Within PET-OMat-S (machine-learned potential), CoPdAu2In in P3m1 (-2% uniaxial strain along [0001]) is found to have a strain energy of 3.166 meV atom⁻¹ and an applied uniaxial stress (σ > 0 for tension) of -2.898 GPa.